Calculations on AuCuRb4Cl8 (space group Cmmm) with r2SCAN+D3 yield a net magnetic moment μ of 0.00 Bohr magnetons per atom.
With r2SCAN+U, we obtain for RbVF3 (space group Pm-3m) an enthalpy of formation of -3.07 eV/atom.
Calculations on NaScP2Se6 (space group P2/c) with r2SCAN yield a net magnetic moment μ of 0.00 Bohr magnetons per atom.
Calculations on AgKO2 (space group Cmcm) with r2SCAN yield a density of 3.95 g/cc and a decomposition energy (negative if stable) of 6 meV atom⁻¹.